1. IrPd2Zn4 in I4/mmm, #139: DFT-r2SCAN volume 15.2 Å³ per atom